Calculated properties

| Formula | Space group | Case | Method | E_surf [J/m²] |
|---|---|---|---|---|
| SnCdGeSbP | P1, no. 1 | (11̄1) surface | DFT-r2SCAN | 0.5 |
| CsCl-type ZnZr | - | (211) surface | r²SCAN+rVV10 | 2.1 |